First-principles data

am-InGaZnO₄, In atom (bonded to 5 O; 2.50 Å from the defect) at interstitial H (charge +1; as a hydroxyl; nearest metals In at 2.5 Å, Ga at 2.5 Å, Zn at 2.5 Å, In at 2.5 Å and In at 3.0 Å); HSE06 on r2SCAN geometries (remark: such values missed their lab check, which had only other elements; a learned potential made the glass; the sign means little, as η is near 1); quadrupole coupling C_Q of ¹¹⁵In: -329 MHz